Relaxed structures from a DFT study of interstitial H near the interface of Al2O3 on Ge(001)

They can include metastable forms and reference structures, such as a clean host or a free molecule. Learned potentials proposed many of the starting structures, and made any amorphous part.

A periodic cell (Al52Ge96H5O90, charge -1), relaxed in r2SCAN:
243
Lattice="11.3521 0 0 0 11.3521 0 0.9681 0.4424 29.8057" pbc="T T T"
O 8.487 8.73 0.092
Ge 4.38 4.231 0.504
Ge 7.487 1.438 0.601
Ge 2.039 1.978 0.587
Ge 10.575 4.897 0.777
Ge 1.086 6.538 0.839
Ge 7.324 7.516 0.884
Ge 9.851 9.679 0.888
Ge 3.452 0.285 1.805
Ge 5.996 2.92 1.901
Ge 0.261 3.029 1.957
Ge 3.088 5.729 2.01
Ge 5.587 8.868 1.967
Ge 8.804 5.9 2.092
Ge 0.23 8.455 2.099
Ge 8.693 11.373 2.167
Ge 1.83 10.07 3.182
Ge 10.261 1.482 3.367
Ge 7.381 4.372 3.375
Ge 4.573 7.159 3.399
Ge 4.689 1.534 3.476
Ge 1.767 4.262 3.481
Ge 7.295 9.872 3.511
Ge 10.2 7.188 3.645
Ge 0.394 0.078 4.74
Ge 8.824 2.915 4.785
Ge 5.96 5.74 4.841
Ge 3.13 8.602 4.757
Ge 3.193 2.88 4.887
Ge 0.341 5.707 4.888
Ge 6.026 11.414 4.898
Ge 8.797 8.624 4.979
Ge 4.532 10.014 6.237
Ge 1.745 1.474 6.269
Ge 7.432 1.512 6.277
Ge 4.58 4.336 6.293
Ge 10.23 4.318 6.258
Ge 1.722 7.207 6.251
Ge 7.369 7.158 6.305
Ge 10.291 10.061 6.255
Ge 8.87 0.114 7.689
Ge 0.3 2.911 7.668
Ge 5.996 2.918 7.7
Ge 8.823 5.745 7.684
Ge 3.152 5.782 7.669
Ge 0.301 8.604 7.683
Ge 5.953 8.615 7.677
Ge 3.152 11.413 7.691
Ge 4.576 1.49 9.116
Ge 10.26 1.524 9.128
Ge 7.426 4.332 9.105
Ge 1.722 4.353 9.089
Ge 4.555 7.199 9.097
Ge 10.227 7.177 9.116
Ge 1.722 10.013 9.092
Ge 7.407 10.031 9.087
Ge 3.11 2.895 10.513
Ge 8.827 2.926 10.541
Ge 6.007 5.786 10.465
Ge 11.668 5.771 10.542
Ge 3.122 8.602 10.502
Ge 8.801 8.606 10.53
Ge 0.342 11.453 10.504
Ge 6.028 11.464 10.549
Ge 4.576 4.359 11.82
Ge 4.529 10.038 11.881
Ge 10.242 10.078 11.886
Ge 1.702 1.486 12.01
Ge 7.452 1.527 12.017
Ge 10.268 4.311 11.957
Ge 1.714 7.235 11.973
Ge 7.364 7.177 11.957
Ge 5.949 3.011 13.31
Ge 3.191 5.746 13.255
Ge 8.843 5.748 13.328
Ge 5.886 8.633 13.31
Ge 11.638 8.734 13.353
Ge 3.159 11.4 13.396
Ge 8.966 11.482 13.419
Ge 11.569 2.832 13.465
Ge 1.816 4.287 14.642
Ge 7.366 10.065 14.607
Ge 4.663 1.467 14.733
Ge 10.204 7.279 14.69
Ge 7.461 4.301 14.78
Ge 4.483 7.179 14.759
Ge 1.651 10.132 14.92
Ge 10.134 1.599 15.156
Ge 11.778 5.856 15.835
Ge 6.466 0.472 15.986
Ge 6.271 6.039 15.993
Ge 8.571 8.557 16.034
Ge 3.121 2.772 16.108
Ge 2.787 8.341 16.155
Ge 7.943 2.457 16.381
Ge 0.578 0.42 16.572
O 7.473 7.224 16.684
O 1.5 7.043 16.834
H 11.057 5.163 17.005
O 1.779 1.895 17.099
O 6.384 3.126 17.383
O 9.109 9.485 17.386
H 5.961 11.492 17.377
O 3.589 9.11 17.471
O 3.59 3.538 17.651
O 5.779 5.838 17.724
O 8.711 2.31 18.072
O 11.721 10.984 18.094
O 6.482 9.145 18.202
Al 5.253 4.213 18.4
Al 6.603 7.337 18.547
Al 1.848 3.136 18.575
Al 0.996 6.746 18.593
Al 4.788 9.167 18.694
O 1.691 5.077 18.818
Al 7.055 2.404 18.989
O 11.416 3.047 18.989
Al 8.352 9.361 18.993
O 5.78 1.271 19.229
O 1.276 8.312 19.204
O 10.754 6.196 19.336
O 8.143 7.565 19.394
Al 11.703 9.768 19.394
Al 9.87 2.208 19.548
O 5.063 7.669 19.582
O 6.612 3.95 19.73
O 4.37 4.767 19.831
O 10.066 9.154 19.84
O 4.457 10.386 19.931
Al 11.206 4.568 20.042
O 7.71 10.647 20.053
O 2.498 3.001 20.228
Al 6.025 11.285 20.225
Al 2.715 4.917 20.341
Al 9.789 7.426 20.332
O 8.107 1.883 20.366
O 10.26 0.684 20.562
O 9.775 3.727 20.695
O 1.359 10.689 20.707
Al 5.631 4.419 21.14
O 2.963 6.567 21.092
Al 3.098 10.47 21.097
O 1.065 4.961 21.292
Al 4.532 7.494 21.277
Al 8.539 11.657 21.369
Al 8.418 3.109 21.63
Al 11.615 0.434 21.664
O 5.659 6.119 21.701
O 11.171 7.378 21.723
O 8.78 6.971 21.819
Al 2.725 2.381 21.876
Al 1.401 6.613 21.932
O 3.454 0.648 22.02
O 3.512 8.985 22.012
O 6.272 11.524 21.996
O 4.576 3.291 22.066
O 6.246 8.509 22.108
O 0.963 1.896 22.318
O 7.267 4.211 22.339
Al 7.077 6.975 22.285
O 8.824 1.66 22.597
O 8.499 10.33 22.692
Al 4.914 0.6 23.068
Al 10.039 7.109 23.062
Al 6.761 9.856 23.124
O 11.262 10.885 23.166
O 2.578 3.249 23.493
O 1.72 6.72 23.593
Al 4.3 3.458 23.816
Al 3.845 9.065 23.774
O 5.11 10.373 23.865
Al 0.892 2.704 24.046
O 7.397 6.44 23.953
Al 9.751 10.249 24
Al 7.108 4.587 24.1
O 10.39 5.791 24.231
O 9.992 8.452 24.191
O 4.835 1.828 24.318
Al 8.869 1.834 24.316
O 10.296 2.908 24.429
O 4.436 7.589 24.38
O 5.301 4.776 24.523
O 7.374 2.768 24.571
O 2.579 10.019 24.644
Al 1.036 10.91 24.572
Al 12.137 5.937 24.734
O 7.139 9.108 24.841
O 1.313 1.238 25.034
O 9.021 11.565 25.024
O 0.891 4.25 25.177
Al 9.931 4.416 25.394
Al 4.893 6.34 25.448
Al 7.644 7.454 25.388
O 11.203 10.065 25.596
O 8.154 4.724 25.67
Al 10.702 8.252 25.962
Al 5.174 1.474 26.068
O 12.017 6.989 26.151
O 6.581 11.735 26.202
Al 7.311 3.249 26.329
Al 6.432 9.971 26.277
O 3.699 0.596 26.437
O 9.039 7.621 26.432
Al 3.235 10.163 26.376
O 6.335 6.869 26.473
Al 2.104 1.46 26.735
O 2.768 3.112 26.675
O 3.76 5.89 26.731
O 5.666 2.991 26.809
Al 8.393 11.684 26.786
O 8.545 2.167 26.883
O 4.876 9.608 26.925
Al 0.912 3.868 26.958
O 10.455 4.096 27.047
O 2.745 8.526 26.971
O 1.672 11.001 27.227
Al 2.137 6.856 27.297
O 7.925 9.949 27.327
O 11.924 2.188 27.437
Al 11.252 10.563 27.46
Al 3.452 4.365 27.645
O 9.989 11.753 27.61
O 10.699 8.899 27.67
Al 10.153 2.298 27.765
O 1.768 5.112 27.88
Al 8.972 8.645 27.993
Al 6.385 6.808 28.288
Al 3.892 8.647 28.425
H 4.981 1.08 28.507
O 6.21 5.174 28.88
O 7.969 7.449 28.926
O 2.528 7.384 28.999
O 5.228 7.781 29.05
Al 2.11 11.079 29
O 2.479 1.416 29.058
H 11.015 5.044 29.193
H 5.963 10.131 29.233
O 11.771 10.728 29.316
O 7.402 0.898 29.369
O 9.685 2.638 29.441
O 3.927 3.787 29.386
O 3.387 10.045 29.362
Ge 5.716 11.583 29.533

A periodic cell (Al52Ge96H5O90, charge -1), relaxed in r2SCAN:
243
Lattice="11.3521 0 0 0 11.3521 0 0.9681 0.4424 29.8057" pbc="T T T"
O 8.568 8.679 0.078
Ge 7.607 0.708 0.186
Ge 4.469 4.1 0.528
O 5.818 0.829 0.557
Ge 1.974 1.987 0.563
Ge 4.744 10.665 0.579
Ge 10.512 4.95 0.778
Ge 1.109 6.495 0.839
Ge 7.414 7.464 0.846
Ge 9.941 9.611 0.906
Ge 6.151 2.728 1.817
Ge 0.213 3.093 1.93
Ge 3.115 5.684 1.965
Ge 5.748 8.84 1.961
Ge 3.155 0.384 2.062
Ge 0.275 8.414 2.134
Ge 8.769 11.353 2.146
Ge 8.745 5.869 2.179
Ge 1.628 10.163 3.316
Ge 10.159 1.618 3.363
Ge 7.151 4.443 3.399
Ge 4.397 7.301 3.353
Ge 4.604 1.724 3.495
Ge 1.698 4.35 3.486
Ge 7.255 10.044 3.528
Ge 10.114 7.264 3.651
Ge 0.23 0.209 4.803
Ge 8.69 3.06 4.772
Ge 5.89 5.968 4.83
Ge 3.022 8.74 4.793
Ge 5.903 0.201 4.893
Ge 3.101 2.997 4.929
Ge 0.246 5.784 4.896
Ge 8.693 8.703 4.986
Ge 1.662 1.573 6.296
Ge 7.359 1.607 6.273
Ge 10.15 4.385 6.266
Ge 4.505 4.499 6.264
Ge 1.642 7.284 6.256
Ge 4.478 10.107 6.254
Ge 10.169 10.155 6.279
Ge 7.285 7.278 6.364
Ge 3.085 0.152 7.694
Ge 8.771 0.208 7.714
Ge 5.921 3.041 7.667
Ge 11.577 3.001 7.692
Ge 8.757 5.828 7.688
Ge 3.078 5.879 7.686
Ge 5.888 8.734 7.722
Ge 11.571 8.692 7.678
Ge 4.51 1.597 9.101
Ge 10.19 1.604 9.138
Ge 1.653 4.441 9.101
Ge 7.361 4.412 9.105
Ge 4.488 7.29 9.107
Ge 10.159 7.261 9.121
Ge 1.657 10.093 9.087
Ge 7.331 10.136 9.129
Ge 11.632 0.176 10.503
Ge 3.047 2.98 10.515
Ge 8.76 3.002 10.547
Ge 5.945 5.865 10.464
Ge 11.606 5.858 10.549
Ge 3.054 8.682 10.506
Ge 8.74 8.691 10.538
Ge 5.957 0.224 10.559
Ge 4.526 4.429 11.82
Ge 4.47 10.119 11.875
Ge 10.196 10.147 11.892
Ge 1.649 1.555 12.006
Ge 7.398 1.602 12.031
Ge 10.214 4.383 11.953
Ge 7.311 7.247 11.955
Ge 1.664 7.306 11.981
Ge 5.906 3.087 13.311
Ge 3.144 5.81 13.256
Ge 8.79 5.811 13.323
Ge 5.835 8.703 13.3
Ge 11.596 8.801 13.357
Ge 3.109 11.469 13.395
Ge 8.915 11.541 13.422
Ge 11.52 2.898 13.461
Ge 1.782 4.335 14.64
Ge 7.325 10.109 14.609
Ge 4.639 1.52 14.716
Ge 10.172 7.327 14.676
Ge 7.438 4.339 14.779
Ge 4.459 7.228 14.753
Ge 1.629 10.175 14.922
Ge 10.117 1.633 15.155
Ge 11.744 5.903 15.827
Ge 6.433 0.52 15.981
Ge 6.25 6.073 15.98
Ge 8.547 8.593 16.018
Ge 3.104 2.813 16.093
Ge 2.772 8.38 16.154
Ge 7.949 2.479 16.367
Ge 0.571 0.45 16.569
O 7.464 7.247 16.674
O 1.484 7.075 16.824
H 11.023 5.218 17.003
O 1.778 1.917 17.09
O 6.392 3.139 17.377
O 9.114 9.508 17.367
H 5.911 11.546 17.368
O 3.582 9.132 17.477
O 3.594 3.554 17.642
O 5.775 5.855 17.713
O 8.723 2.329 18.062
O 11.724 11.002 18.088
O 6.49 9.159 18.185
Al 5.266 4.225 18.389
Al 6.618 7.35 18.528
Al 1.863 3.143 18.569
Al 1.006 6.754 18.583
Al 4.8 9.175 18.681
O 1.706 5.087 18.808
Al 7.072 2.42 18.981
O 11.432 3.057 18.98
Al 8.369 9.373 18.973
O 5.789 1.299 19.242
O 1.289 8.317 19.201
O 10.766 6.2 19.327
O 8.157 7.578 19.379
Al 11.721 9.777 19.379
Al 9.889 2.216 19.533
O 5.082 7.676 19.569
O 6.636 3.969 19.716
O 4.386 4.758 19.83
O 10.083 9.161 19.823
O 4.483 10.392 19.924
Al 11.223 4.575 20.034
O 7.729 10.665 20.019
O 2.514 3.003 20.225
Al 6.046 11.295 20.211
Al 2.73 4.921 20.33
Al 9.803 7.432 20.314
O 8.13 1.888 20.353
O 10.292 0.689 20.547
O 9.799 3.729 20.692
O 1.393 10.693 20.686
Al 5.653 4.41 21.13
O 2.984 6.573 21.07
Al 3.128 10.464 21.091
O 1.085 4.967 21.283
Al 4.558 7.488 21.261
Al 8.566 11.656 21.338
Al 11.654 0.435 21.643
Al 8.446 3.101 21.625
O 5.671 6.107 21.698
O 11.193 7.381 21.706
O 8.803 6.947 21.801
Al 2.769 2.376 21.869
Al 1.426 6.622 21.911
O 3.492 0.638 22.018
O 3.546 8.979 22.007
O 6.313 11.51 21.986
O 4.614 3.272 22.066
O 6.274 8.486 22.095
O 1.01 1.88 22.322
O 7.294 4.211 22.32
Al 7.101 6.949 22.273
O 8.859 1.645 22.579
O 8.54 10.286 22.62
Al 10.069 7.072 23.038
Al 4.955 0.581 23.062
Al 6.803 9.834 23.099
O 11.331 10.858 23.14
O 2.622 3.231 23.497
O 1.756 6.712 23.572
Al 4.343 3.43 23.822
Al 3.896 9.046 23.767
O 7.432 6.412 23.942
Al 9.808 10.196 23.894
O 5.162 10.351 23.854
Al 0.945 2.67 24.053
Al 7.142 4.566 24.084
O 10.439 5.758 24.205
O 10.035 8.422 24.16
O 4.875 1.798 24.323
Al 8.915 1.812 24.302
O 10.354 2.873 24.408
O 4.472 7.572 24.392
O 7.405 2.75 24.517
O 5.338 4.75 24.538
O 2.65 10.014 24.645
Al 1.099 10.892 24.561
Al 0.837 5.907 24.709
O 7.179 9.069 24.818
O 9.09 11.495 24.91
O 1.373 1.214 25.061
O 0.933 4.225 25.178
Al 9.988 4.383 25.366
Al 7.683 7.42 25.377
Al 4.924 6.318 25.458
O 8.209 4.684 25.647
O 11.316 9.992 25.579
Al 10.763 8.22 25.924
Al 5.254 1.422 26.06
O 12.067 6.954 26.128
O 6.66 11.67 26.148
Al 7.38 3.197 26.284
Al 6.472 9.918 26.266
O 9.1 7.567 26.4
Al 3.295 10.141 26.378
O 3.783 0.572 26.477
O 6.373 6.854 26.476
Al 8.503 11.583 26.63
O 8.634 2.069 26.705
O 2.827 3.109 26.696
O 3.788 5.877 26.745
Al 2.19 1.441 26.786
O 5.776 2.9 26.834
Al 0.96 3.844 26.961
O 10.492 4.033 27.021
O 2.79 8.507 26.979
O 4.926 9.583 26.95
O 1.756 10.961 27.247
Al 2.164 6.839 27.292
O 8.001 9.889 27.274
Al 11.349 10.494 27.426
O 10.109 11.702 27.435
O 12 2.171 27.481
O 10.759 8.844 27.65
Al 10.208 2.234 27.664
Al 3.472 4.37 27.69
O 1.783 5.098 27.895
Al 9.035 8.58 27.953
Al 6.391 6.79 28.297
Al 3.908 8.61 28.455
O 6.141 5.162 28.856
O 8.007 7.416 28.906
H 5.68 10.767 28.907
O 2.611 1.355 29.02
O 2.541 7.353 28.997
Al 2.163 11.03 29.027
H 8.409 11.322 29.038
O 5.284 7.808 29.078
H 10.93 5.099 29.198
O 9.495 2.448 29.275
O 11.797 10.729 29.313
O 3.921 3.758 29.42
O 3.37 9.941 29.466

A periodic cell (Al52Ge96H5O90, charge +1), relaxed in r2SCAN:
243
Lattice="11.3521 0 0 0 11.3521 0 0.9681 0.4424 29.8057" pbc="T T T"
O 8.526 8.739 0.094
Ge 4.414 4.231 0.49
Ge 7.496 1.439 0.6
Ge 2.09 1.962 0.588
Ge 10.602 4.884 0.722
Ge 1.091 6.553 0.812
Ge 7.401 7.499 0.829
Ge 9.887 9.696 0.876
Ge 3.458 0.204 1.87
Ge 5.997 2.915 1.901
Ge 0.295 3.051 1.972
Ge 3.092 5.735 1.97
Ge 8.835 5.856 2.103
Ge 0.245 8.462 2.097
Ge 5.756 8.784 2.088
Ge 8.743 0.055 2.153
Ge 1.795 10.081 3.219
Ge 10.276 1.523 3.369
Ge 7.355 4.383 3.362
Ge 4.498 7.179 3.401
Ge 4.669 1.559 3.477
Ge 1.768 4.313 3.483
Ge 7.338 9.982 3.543
Ge 10.185 7.213 3.624
Ge 0.381 0.111 4.766
Ge 8.822 2.957 4.795
Ge 5.969 5.779 4.843
Ge 3.098 8.639 4.796
Ge 6.015 0.124 4.936
Ge 3.182 2.918 4.896
Ge 0.328 5.744 4.903
Ge 8.797 8.629 5.004
Ge 4.537 10.036 6.246
Ge 1.746 1.504 6.276
Ge 7.44 1.559 6.294
Ge 10.229 4.346 6.263
Ge 4.569 4.376 6.287
Ge 1.706 7.231 6.272
Ge 7.359 7.183 6.318
Ge 10.278 10.095 6.264
Ge 8.865 0.144 7.711
Ge 0.304 2.937 7.686
Ge 5.998 2.963 7.711
Ge 3.143 5.807 7.688
Ge 8.828 5.766 7.705
Ge 0.291 8.634 7.703
Ge 5.948 8.642 7.701
Ge 3.153 11.44 7.702
Ge 4.572 1.524 9.116
Ge 10.257 1.555 9.136
Ge 1.718 4.38 9.102
Ge 7.42 4.366 9.12
Ge 4.546 7.226 9.108
Ge 10.222 7.209 9.128
Ge 1.718 10.047 9.098
Ge 7.403 10.06 9.099
Ge 3.111 2.922 10.528
Ge 6 5.816 10.485
Ge 3.114 8.631 10.515
Ge 8.796 8.638 10.548
Ge 11.692 11.483 10.519
Ge 8.825 2.953 10.558
Ge 11.665 5.798 10.557
Ge 6.02 11.495 10.558
Ge 4.576 4.382 11.832
Ge 4.524 10.065 11.885
Ge 10.244 10.103 11.893
Ge 1.707 1.511 12.014
Ge 7.449 1.548 12.023
Ge 10.269 4.336 11.964
Ge 7.362 7.206 11.968
Ge 1.713 7.259 11.98
Ge 5.95 3.031 13.325
Ge 3.189 5.767 13.269
Ge 8.847 5.777 13.337
Ge 5.881 8.661 13.324
Ge 11.637 8.757 13.365
Ge 3.158 11.422 13.41
Ge 8.965 11.504 13.431
Ge 11.575 2.856 13.472
Ge 7.369 10.084 14.615
Ge 4.667 1.481 14.741
Ge 1.817 4.307 14.651
Ge 10.21 7.3 14.699
Ge 7.469 4.323 14.778
Ge 4.483 7.202 14.763
Ge 1.651 10.149 14.922
Ge 10.14 1.625 15.148
Ge 11.778 5.872 15.846
Ge 6.461 0.477 16.003
Ge 6.278 6.058 15.999
Ge 8.575 8.575 16.042
Ge 3.125 2.788 16.113
Ge 2.78 8.354 16.169
Ge 7.913 2.481 16.4
Ge 0.584 0.446 16.582
O 7.485 7.236 16.675
O 1.506 7.055 16.835
H 11.053 5.178 17.011
O 1.781 1.91 17.093
O 6.383 3.138 17.375
O 9.117 9.507 17.385
H 5.953 11.53 17.403
O 3.594 9.134 17.465
O 3.596 3.552 17.649
O 5.789 5.852 17.723
O 8.71 2.325 18.064
O 11.721 11.003 18.092
O 6.486 9.153 18.191
Al 5.253 4.23 18.404
Al 1.847 3.154 18.58
Al 1.005 6.76 18.605
Al 6.607 7.352 18.559
Al 4.793 9.181 18.691
O 1.699 5.09 18.815
Al 7.057 2.413 18.996
O 11.417 3.063 18.982
Al 8.363 9.374 18.996
O 5.786 1.274 19.214
O 1.287 8.333 19.191
O 10.762 6.21 19.337
O 8.15 7.579 19.394
Al 11.709 9.782 19.395
Al 9.876 2.222 19.545
O 5.066 7.681 19.577
O 6.61 3.959 19.724
O 4.373 4.784 19.831
O 10.073 9.166 19.839
O 4.463 10.399 19.926
Al 11.207 4.581 20.044
O 7.714 10.659 20.049
O 2.503 3.012 20.226
Al 6.029 11.293 20.223
Al 2.719 4.928 20.344
Al 9.796 7.437 20.335
O 8.112 1.894 20.361
O 10.266 0.696 20.552
O 9.777 3.739 20.69
O 1.365 10.703 20.7
Al 5.634 4.43 21.139
O 2.966 6.58 21.087
Al 3.104 10.481 21.091
O 1.07 4.971 21.292
Al 4.537 7.502 21.271
Al 8.549 11.667 21.359
Al 8.423 3.12 21.625
Al 11.621 0.447 21.654
O 5.664 6.129 21.699
O 11.18 7.389 21.723
O 8.788 6.978 21.821
Al 2.73 2.39 21.872
Al 1.409 6.623 21.934
O 3.457 0.656 22.021
O 3.523 8.996 22.006
O 6.274 11.529 21.994
O 4.577 3.301 22.059
O 6.252 8.517 22.108
O 0.966 1.906 22.315
O 7.268 4.212 22.342
Al 7.083 6.983 22.283
O 8.834 1.67 22.588
O 8.506 10.342 22.683
Al 4.918 0.608 23.065
Al 10.05 7.113 23.06
Al 6.769 9.87 23.112
O 11.27 10.889 23.153
O 2.583 3.257 23.492
O 1.734 6.726 23.596
Al 4.304 3.47 23.806
Al 3.861 9.071 23.761
O 5.123 10.384 23.876
Al 0.898 2.711 24.038
O 7.403 6.441 23.953
Al 9.759 10.255 23.982
Al 7.121 4.588 24.103
O 10.402 5.8 24.24
O 10.007 8.461 24.188
O 4.844 1.842 24.313
Al 8.882 1.841 24.302
O 10.306 2.913 24.437
O 4.45 7.604 24.388
O 5.312 4.778 24.525
Al 1.052 10.909 24.547
O 7.387 2.768 24.585
O 2.597 10.025 24.637
Al 12.151 5.937 24.732
O 7.156 9.119 24.834
O 1.323 1.237 25.023
O 9.041 11.575 25.017
O 0.901 4.252 25.185
Al 9.947 4.421 25.402
Al 4.913 6.345 25.436
Al 7.658 7.465 25.373
O 11.233 10.068 25.591
O 8.168 4.727 25.68
Al 10.732 8.255 25.947
Al 5.189 1.49 26.052
O 6.594 0.398 26.198
O 12.042 6.986 26.157
Al 7.322 3.255 26.34
Al 6.443 9.987 26.257
O 3.724 0.599 26.438
O 9.058 7.627 26.419
Al 3.261 10.164 26.357
O 6.352 6.884 26.469
Al 2.117 1.455 26.697
O 2.788 3.103 26.662
O 3.793 5.887 26.734
O 5.669 3 26.829
Al 8.414 11.693 26.765
O 8.542 2.169 26.922
Al 0.94 3.864 26.962
O 2.784 8.525 26.962
O 4.903 9.626 26.957
O 10.477 4.088 27.059
O 1.703 10.999 27.227
Al 2.171 6.85 27.283
O 7.933 9.965 27.32
O 11.954 2.181 27.45
Al 11.277 10.57 27.436
Al 3.5 4.344 27.62
O 10.009 11.754 27.604
O 10.716 8.907 27.662
Al 10.174 2.296 27.76
O 1.813 5.098 27.896
Al 8.986 8.661 27.942
Al 6.394 6.814 28.271
Al 3.927 8.659 28.41
H 4.971 0.925 28.567
O 6.256 5.181 28.884
O 7.986 7.474 28.908
O 2.535 7.407 28.987
Al 2.144 11.072 28.989
O 2.518 1.408 29.083
O 5.239 7.767 29.067
H 10.987 5.036 29.158
H 6.037 9.996 29.311
O 11.801 10.736 29.311
O 9.694 2.634 29.445
O 3.98 3.756 29.393
O 3.424 10.044 29.386
O 7.405 0.829 29.452
Ge 5.749 11.449 29.572
